{"formula": "Al2ScLuO6", "sg": "P21/m, No. 11", "xc": "MPB, on r2SCAN with the gap of HSE06", "lower wavelength bound of a waveguide's anomalous-dispersion regime [nm]": 517}
{"formula": "HgS", "sg": "Pnma", "xc": "r2SCAN+D4 with the gap of HSE06", "lower wavelength bound of a waveguide's anomalous-dispersion regime [nm]": 649}
{"formula": "Be2Si3CN4", "sg": "P-4m2, No. 115", "xc": "MPB, on r2SCAN with the gap of HSE06", "lower wavelength bound of a waveguide's anomalous-dispersion regime [nm]": 490}
{"formula": "Si4B30As4P", "sg": "P-1, No. 2", "xc": "MPB, on r2SCAN+rVV10 with the gap of HSE06", "lower wavelength bound of a waveguide's anomalous-dispersion regime [nm]": 543}